Computed values

With r2SCAN+SOC, we obtain for rhombohedral Ba₂Pt (R3̄m) a mean atomic volume of 46 Å3/atom.